First-principles data

We ran r²SCAN-D4//ωB97X-D3(BJ) on the gas-phase dissociative ionization e⁻ + CoCp(NCMe) → Co(NCMe)⁺ + Cp + 2 e⁻ (NCMe: acetonitrile) (remark: not checked against measurements; a ground state's spin is unsure) and found that its 0 K thermochemical limit for the reaction is 9.87 eV.
We ran ωB97M-V//ωB97X-D3(BJ) on the gas-phase ion-pair formation e⁻ + ScCl2(NEt2) → ScCl(NEt2)⁺ + Cl⁻ + e⁻ (remark: not checked against measurements) and found that its 0 K thermochemical limit for the reaction is 7.45 eV.
When electron-impact ion-pair formation from gas-phase ZrF$_{4}$(OH$_{2}$) giving ZrF$_{3}$(OH$_{2}$)⁺ and F⁻ is calculated with CCSD(T)//ωB97X-D3(BJ) (remark: not checked against measurements), the 0 K thermochemical limit for the reaction is 9.70 eV.
When the gas-phase dissociative ionization e⁻ + LaH(tBu)2 → La(tBu)2 + H⁺ + 2 e⁻ is calculated with r²SCAN-D4//ωB97X-D3(BJ) (remark: not checked against measurements), the 0 K thermochemical limit for the reaction is 16.38 eV.
We ran CCSD(T)//ωB97X-D3(BJ) on the gas-phase ion-pair formation e⁻ + SiCl3(StBu) → SiCl2(StBu)⁺ + Cl⁻ + e⁻ (remark: not checked against measurements) and found that its 0 K thermochemical limit for the reaction is 7.92 eV.
We ran ωB97M-V//ωB97X-D3(BJ) on electron-impact ion-pair formation from gas-phase Cr(CO)$_{4}$(N$_{2}$) producing Cr(CO)$_{4}$⁻ and N$_{2}$⁺ (remark: not checked against measurements; far from the other functionals) and found that its 0 K thermochemical limit for the reaction is 15.24 eV.
We ran B2GP-PLYP-D3(BJ)//ωB97X-D3(BJ) on the e⁻ + Mg(OH)(acac) → Mg(OH)⁻ + acac DEA reaction of the free molecule (acac: acetylacetonato) (remark: not checked against measurements) and found that its 0 K thermochemical limit for the reaction is 4.21 eV.
When the gas-phase dissociative ionization e⁻ + Mg(NEtMe)2 → Mg(NEtMe)⁺ (rearranged) + NEtMe + 2 e⁻ is calculated with r²SCAN-D4//ωB97X-D3(BJ) (remark: not checked against measurements), the 0 K thermochemical limit for the reaction is 9.39 eV.
When the gas-phase ion-pair formation e⁻ + GeF(hmds) → GeF⁻ + hmds⁺ (rearranged) + e⁻ (hmds: bis(trimethylsilyl)amido) is calculated with r²SCAN-D4//ωB97X-D3(BJ) (remark: not checked against measurements), the 0 K thermochemical limit for the reaction is 8.54 eV.
We ran r²SCAN-D4//ωB97X-D3(BJ) on the gas-phase dissociative ionization e⁻ + V(NtBu)I3 → V(NtBu)I2⁺ + I + 2 e⁻ (remark: not checked against measurements; includes a large, rough spin-orbit shift) and found that its 0 K thermochemical limit for the reaction is 10.34 eV.
We ran PBE0-D3(BJ)//ωB97X-D3(BJ) on the gas-phase dissociative electron attachment e⁻ + GaMe2(hmds) → GaMe2 + hmds⁻ (hmds: bis(trimethylsilyl)amido) (remark: not checked against measurements) and found that its 0 K thermochemical limit for the reaction is 1.57 eV.
We ran r²SCAN-D4//ωB97X-D3(BJ) on the gas-phase dissociative ionization e⁻ + Si(OMe)3(dmae) → Si(OMe)2(dmae)⁺ + OCH3 + 2 e⁻ (dmae: 2-dimethylaminoethoxo) (remark: not checked against measurements) and found that its 0 K thermochemical limit for the reaction is 8.81 eV.